Calculated properties

r2SCAN gives CaAu8Zn2 (C2/m, No. 12) a calcium electric field gradient (Vzz) of -1.43 ×10²¹ V/m², an asymmetry parameter η of the Ca EFG tensor of 0.69, a magnitude of CQ(Ca) of 1.41 MHz, a highest ν_NQR(Ca) of 0.286 MHz, a zinc electric field gradient (Vzz) of 2.68 ×10²¹ V/m² and an asymmetry parameter η of the Zn EFG tensor of 0.55.
r2SCAN gives Hf4CoGa (P4/mcc, No. 124) a hafnium electric field gradient (Vzz) of 16.4 ×10²¹ V/m², an asymmetry parameter η of the Hf EFG tensor of 0.13, a magnitude of CQ(Hf) of 1336 MHz, a highest ν_NQR(Hf) of 286 MHz, a cobalt electric field gradient (Vzz) of -2.08 ×10²¹ V/m² and an asymmetry parameter η of the Co EFG tensor of 0.00.
r2SCAN predicts that Mg2ZnAl (Cm) has a zinc electric field gradient (Vzz) of 0.63 ×10²¹ V/m², an asymmetry parameter η of the Zn EFG tensor of 0.26, a magnitude of CQ(Zn) of 1.87 MHz, a highest ν_NQR(Zn) of 0.552 MHz, an aluminum electric field gradient (Vzz) of -0.67 ×10²¹ V/m² and an asymmetry parameter η of the Al EFG tensor of 0.34.
r2SCAN predicts that Y3HfZr2N6 (C2/m, No. 12) has a hafnium electric field gradient (Vzz) of 1.91 ×10²¹ V/m², an asymmetry parameter η of the Hf EFG tensor of 0.07, a magnitude of CQ(Hf) of 156 MHz, a highest ν_NQR(Hf) of 33.4 MHz, a zirconium electric field gradient (Vzz) of 1.23 ×10²¹ V/m² and an asymmetry parameter η of the Zr EFG tensor of 0.01.
r2SCAN predicts that Pd8SnAs2 (C2/m) has a tin electric field gradient (Vzz) of -10.8 ×10²¹ V/m², an asymmetry parameter η of the Sn EFG tensor of 0.50, an arsenic electric field gradient (Vzz) of -4.55 ×10²¹ V/m², an asymmetry parameter η of the As EFG tensor of 0.08, a magnitude of CQ(As) of 34.2 MHz and a highest ν_NQR(As) of 17.1 MHz.
r2SCAN predicts that Nb2VPd (P4/mmm) has a niobium electric field gradient (Vzz) of 1.40 ×10²¹ V/m², an asymmetry parameter η of the Nb EFG tensor of 0.00, a magnitude of CQ(Nb) of 10.9 MHz, a highest ν_NQR(Nb) of 1.81 MHz, a vanadium electric field gradient (Vzz) of 3.82 ×10²¹ V/m² and an asymmetry parameter η of the V EFG tensor of 0.00.
r2SCAN gives Ni5Rh4Zn (C2/m, No. 12) a zinc electric field gradient (Vzz) of 1.83 ×10²¹ V/m², an asymmetry parameter η of the Zn EFG tensor of 0.82, a magnitude of CQ(Zn) of 5.39 MHz and a highest ν_NQR(Zn) of 1.47 MHz.
r2SCAN+rVV10 predicts that Rb3NbBr6 (P2_1/c, No. 14) has a niobium electric field gradient (Vzz) of -12.9 ×10²¹ V/m², an asymmetry parameter η of the Nb EFG tensor of 0.39, a magnitude of CQ(Nb) of 100 MHz and a highest ν_NQR(Nb) of 16.5 MHz.
r2SCAN gives Nb2VW3Mo6 (Immm) a niobium electric field gradient (Vzz) of 1.64 ×10²¹ V/m², an asymmetry parameter η of the Nb EFG tensor of 0.49, a magnitude of CQ(Nb) of 12.7 MHz, a highest ν_NQR(Nb) of 2.08 MHz, a vanadium electric field gradient (Vzz) of 1.15 ×10²¹ V/m² and an asymmetry parameter η of the V EFG tensor of 0.16.
r2SCAN+rVV10 gives CsAg2AuTe2 (C2/m, No. 12) a cesium electric field gradient (Vzz) of -3.85 ×10²¹ V/m², an asymmetry parameter η of the Cs EFG tensor of 0.03, a magnitude of CQ(Cs) of 0.319 MHz and a highest ν_NQR(Cs) of 0.068 MHz.
r2SCAN+rVV10 predicts that Ca2SnS (R-3m, No. 166) has a calcium electric field gradient (Vzz) of -0.92 ×10²¹ V/m², an asymmetry parameter η of the Ca EFG tensor of 0.00, a magnitude of CQ(Ca) of 0.903 MHz, a highest ν_NQR(Ca) of 0.193 MHz, a tin electric field gradient (Vzz) of -41.9 ×10²¹ V/m² and an asymmetry parameter η of the Sn EFG tensor of 0.00.
r2SCAN gives YNi2Zn10 (Cmcm, No. 63) an yttrium electric field gradient (Vzz) of 1.52 ×10²¹ V/m², an asymmetry parameter η of the Y EFG tensor of 0.53, a nickel electric field gradient (Vzz) of -1.21 ×10²¹ V/m², an asymmetry parameter η of the Ni EFG tensor of 0.44, a magnitude of CQ(Ni) of 4.74 MHz and a highest ν_NQR(Ni) of 2.45 MHz.
r2SCAN+rVV10 predicts that C20H24Cl4N6Zn2 (P-1, No. 2) has a zinc electric field gradient (Vzz) of 4.60 ×10²¹ V/m², an asymmetry parameter η of the Zn EFG tensor of 0.33, a magnitude of CQ(Zn) of 13.6 MHz and a highest ν_NQR(Zn) of 3.99 MHz.
r2SCAN predicts that ZrInAl (I41/amd) has a zirconium electric field gradient (Vzz) of -3.09 ×10²¹ V/m², an asymmetry parameter η of the Zr EFG tensor of 0.76, a magnitude of CQ(Zr) of 13.1 MHz, a highest ν_NQR(Zr) of 3.62 MHz, an indium electric field gradient (Vzz) of 10.8 ×10²¹ V/m² and an asymmetry parameter η of the In EFG tensor of 0.85.
r2SCAN gives LiEuP4O12 (C2/c, No. 15) a lithium electric field gradient (Vzz) of -0.143 ×10²¹ V/m², an asymmetry parameter η of the Li EFG tensor of 0.34, a magnitude of CQ(Li) of 0.138 MHz and a highest ν_NQR(Li) of 0.070 MHz.
r2SCAN gives ZnTeF6 (R-3, No. 148) a zinc electric field gradient (Vzz) of -0.57 ×10²¹ V/m², an asymmetry parameter η of the Zn EFG tensor of 0.00, a magnitude of CQ(Zn) of 1.67 MHz, a highest ν_NQR(Zn) of 0.502 MHz, a tellurium electric field gradient (Vzz) of -1.02 ×10²¹ V/m² and an asymmetry parameter η of the Te EFG tensor of 0.00.
r2SCAN+U+rVV10 predicts that K2AgMnCl5 (Cmc21) has a silver electric field gradient (Vzz) of 4.94 ×10²¹ V/m², an asymmetry parameter η of the Ag EFG tensor of 0.59, a manganese electric field gradient (Vzz) of -2.19 ×10²¹ V/m², an asymmetry parameter η of the Mn EFG tensor of 0.11, a magnitude of CQ(Mn) of 17.4 MHz and a highest ν_NQR(Mn) of 5.22 MHz.
r2SCAN gives Cu2PdSn (Pmmn, No. 59) a copper electric field gradient (Vzz) of 1.25 ×10²¹ V/m², an asymmetry parameter η of the Cu EFG tensor of 0.90, a magnitude of CQ(Cu) of 6.64 MHz, a highest ν_NQR(Cu) of 3.74 MHz, a palladium electric field gradient (Vzz) of -3.22 ×10²¹ V/m² and an asymmetry parameter η of the Pd EFG tensor of 0.34.
r2SCAN predicts that Na3MnCr2Se6 (C2/m, No. 12) has a manganese electric field gradient (Vzz) of -2.23 ×10²¹ V/m², an asymmetry parameter η of the Mn EFG tensor of 0.36, a magnitude of CQ(Mn) of 17.8 MHz, a highest ν_NQR(Mn) of 5.20 MHz, a chromium electric field gradient (Vzz) of 0.88 ×10²¹ V/m² and an asymmetry parameter η of the Cr EFG tensor of 0.59.
r2SCAN gives double perovskite Sr2YSbO6 an antimony electric field gradient (Vzz) of 0.81 ×10²¹ V/m², an asymmetry parameter η of the Sb EFG tensor of 0.88, a magnitude of CQ(Sb) of 10.7 MHz and a highest ν_NQR(Sb) of 2.88 MHz.
r2SCAN gives Y2Mn2Co15 (R-3m, No. 166) an yttrium electric field gradient (Vzz) of 2.99 ×10²¹ V/m², an asymmetry parameter η of the Y EFG tensor of 0.00, a manganese electric field gradient (Vzz) of 4.08 ×10²¹ V/m², an asymmetry parameter η of the Mn EFG tensor of 0.00, a magnitude of CQ(Mn) of 32.5 MHz and a highest ν_NQR(Mn) of 9.76 MHz.
r2SCAN predicts that HfZrTiAl (I-4m2, No. 119) has a hafnium electric field gradient (Vzz) of -1.54 ×10²¹ V/m², an asymmetry parameter η of the Hf EFG tensor of 0.33, a magnitude of CQ(Hf) of 125 MHz, a highest ν_NQR(Hf) of 26.6 MHz, a zirconium electric field gradient (Vzz) of -3.80 ×10²¹ V/m² and an asymmetry parameter η of the Zr EFG tensor of 0.00.
r2SCAN predicts that SrGe2O5 (Cmce, No. 64) has a strontium electric field gradient (Vzz) of 0.88 ×10²¹ V/m², an asymmetry parameter η of the Sr EFG tensor of 0.18, a magnitude of CQ(Sr) of 6.50 MHz and a highest ν_NQR(Sr) of 1.08 MHz.
r2SCAN+rVV10 predicts that Ba2Ge2Bi (Cmmm) has a barium electric field gradient (Vzz) of 7.38 ×10²¹ V/m², an asymmetry parameter η of the Ba EFG tensor of 0.13, a magnitude of CQ(Ba) of 42.1 MHz, a highest ν_NQR(Ba) of 21.1 MHz, a germanium electric field gradient (Vzz) of -10.7 ×10²¹ V/m² and an asymmetry parameter η of the Ge EFG tensor of 0.03.
r2SCAN gives CsBe2(BO3)F2 (R32, No. 155) a cesium electric field gradient (Vzz) of 2.56 ×10²¹ V/m², an asymmetry parameter η of the Cs EFG tensor of 0.00, a magnitude of CQ(Cs) of 0.212 MHz, a highest ν_NQR(Cs) of 0.045 MHz, a beryllium electric field gradient (Vzz) of -0.134 ×10²¹ V/m² and an asymmetry parameter η of the Be EFG tensor of 0.00.
r2SCAN+U+rVV10 predicts that Ti2I3Cl (Pmn21) has a chlorine electric field gradient (Vzz) of -3.25 ×10²¹ V/m², an asymmetry parameter η of the Cl EFG tensor of 0.48, a magnitude of CQ(Cl) of 6.42 MHz and a highest ν_NQR(Cl) of 3.33 MHz.
r2SCAN predicts that Zr2BiP (R3m, No. 160) has a bismuth electric field gradient (Vzz) of -9.85 ×10²¹ V/m², an asymmetry parameter η of the Bi EFG tensor of 0.00, a magnitude of CQ(Bi) of 101 MHz, a highest ν_NQR(Bi) of 16.8 MHz, a phosphorus electric field gradient (Vzz) of 0.39 ×10²¹ V/m² and an asymmetry parameter η of the P EFG tensor of 0.00.
r2SCAN predicts that Sn2P (Cmcm, No. 63) has a phosphorus electric field gradient (Vzz) of -3.16 ×10²¹ V/m² and an asymmetry parameter η of the P EFG tensor of 0.54.
r2SCAN predicts that Ca2CuAu4Ge3 (P-4m2, No. 115) has a calcium electric field gradient (Vzz) of 0.33 ×10²¹ V/m², an asymmetry parameter η of the Ca EFG tensor of 0.03, a magnitude of CQ(Ca) of 0.328 MHz, a highest ν_NQR(Ca) of 0.070 MHz, a copper electric field gradient (Vzz) of 2.65 ×10²¹ V/m² and an asymmetry parameter η of the Cu EFG tensor of 0.00.
r2SCAN gives BaMg2F7 (Cmmm, No. 65) a barium electric field gradient (Vzz) of 12.3 ×10²¹ V/m², an asymmetry parameter η of the Ba EFG tensor of 0.43, a magnitude of CQ(Ba) of 70.1 MHz, a highest ν_NQR(Ba) of 36.1 MHz, a magnesium electric field gradient (Vzz) of 1.50 ×10²¹ V/m² and an asymmetry parameter η of the Mg EFG tensor of 0.93.
r2SCAN gives Pt2CdZn (P4/mmm) a cadmium electric field gradient (Vzz) of -6.01 ×10²¹ V/m², an asymmetry parameter η of the Cd EFG tensor of 0.00, a zinc electric field gradient (Vzz) of -1.85 ×10²¹ V/m², an asymmetry parameter η of the Zn EFG tensor of 0.00, a magnitude of CQ(Zn) of 5.47 MHz and a highest ν_NQR(Zn) of 1.64 MHz.
r2SCAN+rVV10 gives CsRb2PdCl5 (P4/mbm, No. 127) a cesium electric field gradient (Vzz) of -3.50 ×10²¹ V/m², an asymmetry parameter η of the Cs EFG tensor of 0.00, a magnitude of CQ(Cs) of 0.291 MHz, a highest ν_NQR(Cs) of 0.062 MHz, a rubidium electric field gradient (Vzz) of -4.58 ×10²¹ V/m² and an asymmetry parameter η of the Rb EFG tensor of 0.00.